Crystal & System & Functional & Remark & Energy barrier [eV] & Reverse activation energy from the adsorbed products [eV] & max(E$_{j}$ − E$_{i}$) over all states i and later states j of the reaction path, including the desorbed state [eV] \\
\hline
amorphous InGaZnO4 with 6.9 OH per nm² & reaction O-H* + O-Zr(C5H5)(NMe2)2* → (O)2Zr(C5H5)(NMe2)* + HNMe2 (later ligand exchange; following O-H* + ZrCp(NMe2)3 → O-Zr(C5H5)(NMe2)2* + HNMe2; the grafted Zr is bonded to two O of the surface), 1.16 nm² cell & rev-vdW-DF2//r²SCAN+rVV10 & r2SCAN+rVV10 missed its lab check on barriers; a higher saddle may lie on the way; may be largely strain; one patch of a glass that a learned potential made & 0.82 & 0.57 & 1.43 \\